First-principles data

According to B3LYP-D4/C-PCM, the aqueous cleavage of the Si-H bond of Si(OSiH3)(SiH3)2-H (a cluster model of silicon's native oxide) by F⁻ with NH4⁺ (associative mechanism, 3 additional explicit waters, preformed etchant complex at 1 mol/L) (remark: this method missed its lab check) has a G(top) − G(bottom) at 25 °C for the two points that set the ωB97M-V barrier of 88.4 kJ/mol. At the B3LYP-D4/C-PCM level, the aqueous cleavage of the Si-O bond of Si(OH)2-O in the ring Si(OH)2O(SiH2O) (a cluster model of strained SiO2) by HF with H3PO4 (3 further explicit waters, etchant at 1 mol/L, its parts already together, associative path) (remark: this method missed its lab check) shows a G(top) − G(bottom) at 25 °C for the two points that set the ωB97M-V barrier of 16.2 kJ/mol. At the B3LYP-D4/C-PCM level, Si–O bond cleavage in SiF₃-OSiH₃ (a cluster model of SiO₂) by OH⁻ in aqueous solution (4 extra explicit H2O, [etchant] = 1 M, associative pathway) (remark: this method missed its lab check) shows a G(top) − G(bottom) at 25 °C for the two points that set the ωB97M-V barrier of 60.7 kJ/mol. According to B3LYP-D4/C-PCM, hydrolytic cleavage of the Si-O linkage of Si(CH₂SiH₃)(OH)₂-OSiH₃ by water, assisted by H₃PO₄(aq) (cluster model, low-k film or silane monolayer) (3 extra explicit H2O, [etchant] = 1 M, associative pathway) (remark: this method missed its lab check) has a G(top) − G(bottom) at 25 °C for the two points that set the ωB97M-V barrier of 95.5 kJ/mol. At the B3LYP-D4/C-PCM level, edge-site SiH-H Si-H oxidation on a ten-atom H-terminated silicon cage (Si(100) cluster model) by H₂O₂ with HF, aqueous (3 extra explicit H2O, preassociated etchant at 1 mol/L, concerted oxidation) (remark: this method missed its lab check) shows a G(top) − G(bottom) at 25 °C for the two points that set the ωB97M-V barrier of 134.6 kJ/mol. According to B3LYP-D4/C-PCM, Si-C bond breaking by aqueous F⁻/NH₄⁺ etchant in the Si(OH)F₂-CH₃ cluster model of low-k carbon-doped oxide (associative mechanism, 3 additional explicit waters, preformed etchant complex at 1 mol/L) (remark: this method missed its lab check) has a G(top) − G(bottom) at 25 °C for the two points that set the ωB97M-V barrier of 178.2 kJ/mol. According to B3LYP-D4/C-PCM, the aqueous oxidation of the Si-As bond of SiH2(OH)-AsH2 (a cluster model of arsenic-doped silicon) by ClO⁻ (one-step oxidation pathway at c_etchant = 1 M, model with 3 additional explicit H₂O) (remark: this method missed its lab check; only the oxidant's O transfer was searched, and its Cl transfer may be much faster) has a G(top) − G(bottom) at 25 °C for the two points that set the ωB97M-V barrier of 46.1 kJ/mol. At the B3LYP-D4/C-PCM level, the aqueous cleavage of the Si-H bond of Si(OH)-H on an edge of a ten-atom cage cut from silicon and capped with H, as on a (100) face (a cluster model of silicon) by water (helped by NH3) (3 extra explicit H2O, [etchant] = 1 M, associative pathway) (remark: this method missed its lab check; rough, as its top isn't a saddle) shows a G(top) − G(bottom) at 25 °C for the two points that set the ωB97M-V barrier of 94.1 kJ/mol.